DFT results

Formula, Symmetry, Method, Volume per atom [A^3/atom]
CoSn, P63/mmc, CHGNet 0.3.0 (machine-learned potential), 17